First-principles data

formula & space group & case & experiment & functional & remark & result \\
\hline
PbTiO4 & I41md & - & - & DFT-r2SCAN & - & total infrared intensity 10191 km/mol; highest polar longitudinal frequency 716 cm-1 \\
AgMnCr4Se8 & F-43m & - & - & DFT-r2SCAN & without LO-TO splitting & highest zone-center phonon 273 cm⁻¹ \\
A-La$_{2}$O$_{3}$ & - & - & electronic permittivity = 4 (refractive index squared) & DFT-r2SCAN & - & strongest Raman line 391 cm-1; strongest Raman line percent of area 55; strongest Raman line efficiency 280 ×10⁻⁹ per cm per sr; total Raman efficiency 510 ×10⁻⁹ per cm per sr; mean electronic permittivity 4.45 \\
MgZnGeO$_{4}$ & P4$_{1}$22 & - & - & DFT-r2SCAN & without LO-TO splitting & highest zone-center phonon 764 cm⁻¹ \\
AgGaSiSe4 & I-4 & - & - & r2SCAN+rVV10 & - & vibrational free energy (50 K) 31 meV/atom; vibrational free energy (100 K) 26 meV/atom; vibrational free energy (200 K) 4 meV/atom; vibrational free energy (298 K) -28 meV/atom; vibrational free energy (600 K) -170 meV/atom; vibrational free energy (1000 K) -417 meV/atom \\
Sr4HfTi3O12 & Cmmm & holes & - & HSE06 with spin–orbit coupling & - & highest power factor over relaxation time (300 K) 27 ×10¹⁰ W/(m K² s); highest power factor over relaxation time (600 K) 54 ×10¹⁰ W/(m K² s); highest power factor over relaxation time (900 K) 72 ×10¹⁰ W/(m K² s) \\
CoNiSi$_{4}$ & P4/mmm & at 600 K & - & DFT-r2SCAN & metallic, and in good metals electrons carry most of the heat; by r2SCAN, their part is 120 W/(m K) at 300 K; the lattice part leaves out scattering by electrons, so may be too high & lattice thermal conductivity (a) 18 W/(m K); lattice thermal conductivity (b) 18 W/(m K); lattice thermal conductivity (c) 17 W/(m K) \\
SnHgTl2Te4 & I-42m & - & - & r2SCAN with spin–orbit coupling & The undoped crystal's own electrons and holes change the coefficient by 10 μV/K or more up to 10¹⁸ per cm³ at 300 K, up to 10¹⁹ at 600 K and up to 10²⁰ at 900 K, and the second set's often at heavier doping and lower temperature too. Those values, of which some even have their sign reversed, hang on the gap, and on giving electrons and holes the same relaxation time. r2SCAN usually makes a gap too narrow. HSE06 gives these bands a gap of 0.38 eV & undoped carriers of each sign (300 K) 2.6e+17 per cm³; undoped carriers of each sign (600 K) 4.2e+18 per cm³; undoped carriers of each sign (900 K) 1.6e+19 per cm³ \\
double perovskite Sr$_{2}$YOsO$_{6}$ & - & at 600 K & - & DFT-r2SCAN & - & cubic forces at classical thermal displacements percent of harmonic 21; four phonon percent of heat carrying phonons scattering 16; tunnelling percent of conductivity 27 \\
AlVMoO$_{7}$ & Pnma & at 600 K & - & DFT-r2SCAN & - & lattice thermal conductivity (a) 1.3 W/(m K); lattice thermal conductivity (b) 3.0 W/(m K); lattice thermal conductivity (c) 1.2 W/(m K) \\
ZnGaAlO$_{4}$ & Imma & at 300 K & - & DFT-r2SCAN & - & cubic forces at classical thermal displacements percent of harmonic 13; four phonon percent of heat carrying phonons scattering 3; tunnelling percent of conductivity 2 \\
ilmenite-type LiAsO$_{3}$ & - & hole carriers & - & HSE06 with spin–orbit coupling & - & highest power factor over relaxation time (300 K) 26 ×10¹⁰ W/(m K² s); highest power factor over relaxation time (600 K) 34 ×10¹⁰ W/(m K² s); highest power factor over relaxation time (900 K) 32 ×10¹⁰ W/(m K² s) \\
PtSO$_{4}$ & P4$_{2}$/m & hole carriers & - & r2SCAN with spin–orbit coupling & - & Seebeck coefficient at 900 K (doping 1e+18 per cm³) 845 μV/K; Seebeck coefficient at 900 K (doping 1e+19 per cm³) 646 μV/K; Seebeck coefficient at 900 K (doping 1e+20 per cm³) 448 μV/K; Seebeck coefficient at 900 K (doping 1e+21 per cm³) 250 μV/K \\
Ruddlesden-Popper Ca$_{4}$Ti$_{3}$O$_{10}$ & - & inner-shell 2p electrons of Ti atoms, reference: titanium, in space group 194 & - & DFT-r2SCAN & - & binding energy from the valence band top 455.04 eV; binding energy shift 1.24 eV; initial state part of the shift -0.56 eV; screening part of the shift 1.81 eV \\
Ag$_{4}$SnP$_{10}$ & R3m & at 300 K & - & DFT-r2SCAN & metallic, and in good metals electrons carry most of the heat; the lattice part leaves out scattering by electrons, so may be too high & lattice thermal conductivity 2.4 W/(m K); isotopically pure lattice thermal conductivity 2.4 W/(m K); lattice thermal conductivity in 100 nm grains 1.5 W/(m K); lattice thermal diffusivity 1.4 mm²/s; isochoric heat capacity 1.79 MJ/(m³ K); heat capacity weighted anharmonic linewidth percent of frequency 1.9 \\
ZnInGaSe4 & I-4 & - & - & r2SCAN+rVV10 & - & rms displacement at 298 K (Zn, c) 0.122 Å; rms displacement at 298 K (Zn, perpendicular to c) 0.114 Å; rms displacement at 298 K (In, c) 0.101 Å; rms displacement at 298 K (In, perpendicular to c) 0.113 Å; rms displacement at 298 K (Ga, c) 0.105 Å; rms displacement at 298 K (Ga, perpendicular to c) 0.102 Å \\